DFT results

We ran DFT-r2SCAN on triclinic CuZrO<sub>3</sub> [P-1, no. 2] and found that its volume is 11 A^3/atom.
We ran r2SCAN+U on trigonal MnHfN<sub>2</sub> [P3m1, no. 156] and found that its volume is 12 A^3/atom.